Simulation summary

DFT-r2SCAN gives an O atom (bonded to 3 In; 3.74 Å from the defect) at interstitial H (charge +1; as a hydroxyl; nearest metals Zn at 2.5 Å, In at 2.8 Å, In at 2.9 Å, In at 2.9 Å and In at 3.0 Å) in amorphous In-Ga-Zn oxide (In:Ga:Zn = 10:1:1) (remark: such values missed their lab check; a learned potential made the glass) a nuclear quadrupole coupling constant C_Q of ¹⁷O of 5.76 MHz and an electric field gradient asymmetry parameter of 0.60.

PBEsol on HSE06 geometries gives Fe incorporated on the Si sublattice in 3C-carborundum (#216) (3C polytype, q = -1, S = 5/2, ~Td) a combined contribution of all carbon atoms to the net spin magnetisation of 1.08 electrons, a combined contribution of all iron atoms to the net spin magnetisation of 3.40 electrons and a combined contribution of all silicon atoms to the net spin magnetisation of 0.52 electrons.

r2SCAN-D4//ωB97X-D3(BJ) gives the gas-phase protolysis Ta(OH)3Br2 + H2O → Ta(OH)4Br + HBr (remark: the same calculation in ωB97M-V missed its lab check on activation energies) a H(TS) − ΣH(isolated starting reactants) at 298 K for step 2 of 2 on the singlet path of -31.7 kJ/mol.

r2SCAN on HSE06 geometries predicts that a pair made of Mg incorporated on the Ga sublattice and interstitial F in gallium mononitride (charge -1, spin 1/2, about Cs symmetry, nucleus: Ga with 4 N at 1.89 to 1.96 Å, 1.89 Å from the atom with the most spin) (remark: the isotropic part lacks core polarization; in a test radical the isotropic part was over 25% off the all-electron value) has an isotropic hyperfine parameter a(⁶⁹Ga) of -102 MHz and a dipolar hyperfine coupling T(⁶⁹Ga) (A∥ = A_iso + 2T) of 2.61 MHz.

ωB97M-V//r2SCAN+rVV10 gives the ligand transfer F* + HBr → Br* + HF, which hands Br to a top In atom (originally bonded to 6 F) on InF3(01-12) surface (surface area of 1.17 nm² per cell) (remark: r2SCAN+rVV10 missed its lab check on barriers) an intrinsic barrier from the adsorbed state of 0.17 eV, a saddle-point energy relative to the separated reactants of -0.19 eV and an Ea,rev (from the adsorbed products) of 0.84 eV.

DFT-HSE06 predicts that a Si vacancy in hafnon (hafnium(IV) silicate) (charge +2, spin 2, about Cs symmetry, nucleus: O with 1 Si at 1.63 Å and 2 Hf at 2.13 to 2.32 Å, 2.2 Å from the atom with the most spin) (remark: a lower, rearranged state exists; the state is in doubt) has an isotropic ¹⁷O hyperfine constant A_iso of -20.4 MHz, a ¹⁷O dipolar hyperfine coupling T (A∥ = a_iso + 2T) of -4.30 MHz, a site spin magnetisation (Voronoi-cell integration) of 0.103 electrons, a spin-up minus spin-down s occupation in the atom's PAW sphere of 0.010 electrons and a p-orbital spin population in the atom's PAW sphere of 0.087 electrons.

optB88-vdW//rev-vdW-DF2 predicts that an adlayer of AlCl on Al-terminated D023-ZrAl3(110) (1.47 nm² cell) (remark: not checked against measurements) has a mean adsorption energy per adsorbate at 9.5 per nm² (negative values mean binding) of -1.81 eV.

DFT-HSE06 gives interstitial F in m-hafnium dioxide (charge state -1) a smallest eigenvalue of the on-site force-constant matrix of F of 4.4 eV/Å², a F self-force constant in the principal direction of intermediate stiffness of 11.8 eV/Å² and a F self-force constant along the stiffest principal axis of 16.4 eV/Å².

DFT-r2SCAN gives a pair made of Sc incorporated on the Hf sublattice and Sc incorporated on the Hf sublattice in ordered Hf0.5Zr0.5O2 (#7) (0 charge state, polar o-phase, Hf and Zr ordered on alternate (001) planes) an average Bader charge of 3 O atoms 4.0 Å from the defect center of -1.34 e and a Bader effective charge of an individual O atom at a distance of 4.1 Å from the defect center of -1.35 e.

PBEsol + Landauer transport gives Mg at the Σ = 5 (310)[001] symmetric tilt grain boundary in bcc W (dopant on W site, 1.26 dopant atoms/nm²) (remark: the same calculation in r2SCAN missed its lab check on pure metals' clean boundaries; may not be converged) an added area-specific resistance vs. the undoped boundary of 0.2 fΩ m², a RA of 1.23 fΩ m², a mean probability of electron backscattering at the interface of 53.8 % and a Landauer conductance per unit area of 0.4392 ×10¹⁵ S/m².

HISS gives an O vacancy near the interface of monoclinic ZrO2(001) on amorphous SiO2 (site 3.5 Å inside monoclinic ZrO2, counted from interface 2, coordinated to 3 Zr) (remark: one site in one model; the defect moves or rebonds away from this site; a nearby site is lower; a lower state of another sort isn't counted; the same calculation in HSE06 missed its lab check) a (+2/+1) charge transition level above the VBM of monoclinic ZrO2 of 4.70 eV.

HSE06-D3(BJ)//r2SCAN+rVV10 with a ωB97M-V cluster correction gives the reaction O-Ta(NMe2)4* + H2O2 → O-Ta(NMe2)3(OOH)* + HNMe2 (co-reactant's ligand exchange; following O-H* + Ta(NMe2)5 → O-Ta(NMe2)4* + HNMe2; the grafted Ta is bonded to one O of the surface) on α-cristobalite SiO2(101) with a single-silanol density of 4.9 nm⁻² (in-plane supercell area of 1.63 nm²) (remark: r2SCAN+rVV10 missed its lab check on barriers; a lower path may exist) a barrier height ΔE‡ referenced to the adsorbed reactant state of 0.43 eV, a saddle-point energy relative to the reactant asymptote of -0.29 eV, an Ea,rev (from adsorbed products) of 1.44 eV and an effective barrier with desorption included (largest climb from any state to a later one along the reaction path) of 1.27 eV.

TASK gives N_O + H near the interface of amorphous HfO2 on amorphous In2O3 (0.6 Å into the a-In2O3 from interface 1) (remark: one site in one model; a metastable level in HSE06; the glass itself may hold the carrier; the passivant doesn't stay bonded at the defect; includes a wider rearrangement of the stack; an unsure charge correction; its depth differs with its charge; the same calculation in HSE06 missed its lab check) a trap energy ET − EV for the +6/+5 transition, with respect to the a-In2O3 valence band of 1.72 eV, a trap energy ET − EV for the +5/+4 transition, with respect to the a-In2O3 valence band of 1.31 eV and a trap energy ET − EV for the +4/+3 transition, with respect to the a-In2O3 valence band of 1.35 eV.

r2SCAN+rVV10 gives polar Pca2₁ HfO2 containing Sc on 6.25% of cation sites together with compensating O-site vacancies on 1.56% of O sites ((111) epitaxial film, biaxial strain of +3%, alloy modelled by one Hf30Sc2O63 SQS, spatially uniform switching by oxygen transit through the metal planes, via Pbcm) a mean anion displacement relative to the cations of 0.791 Å and an anion effective charge Z_eff averaged over its displacement of -2.03 e.

r2SCAN with a full core hole predicts that an O atom (neighbours Ga at 1.94 Å (which has 5 O), Zn at 1.94 Å (4 O), In at 2.03 Å (5 O)) in amorphous 3:2:1 indium-gallium-zinc oxide (quenched, defect-free, sample ID 3, 1 eV broadening applied, energy calibrant: measured ZnO peak) (remark: not checked against measurements; a learned potential made the glass) has an O K-edge XAS peak cross-section (1st of 3 peaks) of 1.18 Mb, a X-ray absorption cross-section σ at the 2nd of 3 O K-edge peaks of 0.68 Mb and a photoabsorption cross-section σ at the 3rd of 3 O K-edge peaks of 0.63 Mb.

HSE06 on r2SCAN geometries gives an O atom (bonded to 1 In and 2 Ga; 1.62 Å from the defect) at an O vacancy holding two H (charge +2; as one H on metal and a hydroxyl; the missing O was bonded to 3 Ga; nearest metals Ga at 1.8 Å, Ga at 2.1 Å, Ga at 2.1 Å, Ga at 3.1 Å and Ga at 3.6 Å) in amorphous In-Ga oxide (In:Ga = 1:5) (remark: such values missed their lab check; a learned potential made the glass) a nuclear quadrupole coupling constant C_Q of ¹⁷O of 4.13 MHz.

harmonic transition-state theory on r2SCAN+rVV10//rev-vdW-DF2 predicts that the surface reaction CF3CHO_ads → CF3CO_ads + H_ads on Ir(111) with 2.9 × 10¹⁴ cm⁻² of preadsorbed I (in-plane cell area 1.03 nm²) (remark: the same calculation in rev-vdW-DF2 missed its lab check on clean surfaces' barriers; any barrier to entering the layer is left out; only an estimate, as no saddle converged) has a log10 of the reactive sticking probability at 300 °C, assuming no blocking by the layer of 0.0.

r2SCAN molecular dynamics predicts that one impact of a neutral 15 eV Ar atom on reconstructed variant of F-bearing amorphous Al2O3 (normal incidence, aimed 0.1 Å from the highest atom (F), path passing 0.07 Å from F 1.3 Å above the top and 0.98 Å from Al at the top, slab at 0 K, depth below the host's highest atom (negative above)) (remark: the total energy wasn't well conserved; one trajectory, not a mean; a learned potential made the glass) has an instantaneous slab kinetic energy (t = 397.9 fs) of 3.69 eV and an instantaneous slab kinetic energy (t = 439.9 fs) of 3.31 eV.

PBE0-D3(BJ)/SMD//B3LYP-D4 with no outer waters gives the aqueous conversion of [Ce(C2H5O7P2)(OH)(H2O)4] (dodecahedral, singlet, ligand bound by 3 phosphoryl O, protonated at alcohol O and phosphoryl O) to [Ce(C2H5O7P2)(OH)(H2O)3] (pentagonal bipyramidal, singlet, ligand bound by 3 phosphoryl O, protonated at alcohol O and phosphoryl O) (balanced by liquid water; ligand, in any protonation state: 1-hydroxyethane-1,1-diphosphonate) (remark: not checked against measurements) a Gibbs energy change under standard-state conditions at 25 °C of -7.9 kJ/mol.

DD-r2SCAN predicts that a pair made of Si incorporated on the Al sublattice and a N vacancy in aluminium nitride (net spin moment: 1 μB for charge -1, 0 μB for charge -2, metastable defect configuration for charge -1) (remark: one charge is never the lowest (negative U)) has an E(1-/2-) - E_VBM of 5.12 eV and an E_CBM - E(1-/2-) of 1.52 eV.

DFT-HSE06 predicts that P incorporated on the O sublattice in monoclinic gallia (at the O site with 3 Ga neighbors (average distance 1.91 Å), spin moment 1 μB in the 0 charge state and 0 μB in the -1 charge state) (remark: one charge is never the lowest (negative U); the host also self-traps holes; such barriers missed their lab check, and real ones can be far lower) has an Eb (Marcus), hole capture, q = -1 of 0.62 eV.

PBEsol on HSE06 geometries gives a Si dangling bond (backed by two O and one Si) with added O (charge -1; 1.8 Å into the amorphous SiO2 from the interface; nearest its centre are O at 0.8 Å, Si at 0.8 Å and O at 2.0 Å) in a stack of SiO2 on Si(110) (remark: atoms' shifts narrowly missed their lab check; one small model of the interface) a defect-induced initial-state Si 2p CLS of a single atom at 0.8 Å from the centre of the defect of 0.19 eV, a change in O 1s binding energy on introducing the defect (initial-state model, single atom, lower in value of 2 kinds of site 2.0 Å from the defect centre) of -0.18 eV, a defect-induced O 1s BE shift without final-state effects (one atom 2.0 Å from the defect center, higher signed value of the 2 site types there) of -0.11 eV, a defect-induced initial-state Si 2p CLS of a single atom at 2.4 Å from the centre of the defect of -1.10 eV, a defect-induced initial-state Si 2p CLS of a single atom at 2.6 Å from the centre of the defect of -0.02 eV and a change in O 1s binding energy on introducing the defect (initial-state model, single atom, lower in value of 2 kinds of site 3.2 Å from the defect centre) of -1.32 eV.

DFT-r2SCAN predicts that Cl migration by the interstitial mechanism in MoSi2 (I4/mmm) (on the way Cl takes a site of Si and pushes that atom out, at the highest saddle for diffusion in three dimensions, Cl next to 4 Si and 2 Mo, host Si displaced off the lattice sites) has an energy ħω of the lower of the two Cl modes transverse to the diffusion path (frozen lattice) of 29 meV and a higher Cl vibrational frequency ħω normal to the jump path in a rigid host lattice of 40 meV.

RPBE gives a N3≡Ga• dangling bond near the Al2SiO5/GaN(0001) interface (0.9 Å into the GaN from interface 1, the Ga face, (0001), of GaN against Al2SiO5, total charge 0, reaction: among the atoms of Ga• + H2, a step that breaks H-H and forms Ga-H) (remark: one path at one site in one model; the end was held apart, and is no minimum; not checked against measurements) a formation energy of the final state from the neutral dangling bond and gas-phase H2 of 1.95 eV.